DFT results

formula; symmetry; functional; result
Nd3Se2I5; No. 62; r²SCAN+rVV10; bulk modulus K 39 GPa
ordered PbHf0.2Ti0.8O3; No. 8; r2SCAN meta-GGA; "shear modulus of elasticity 45 GPa; Young modulus 115 GPa"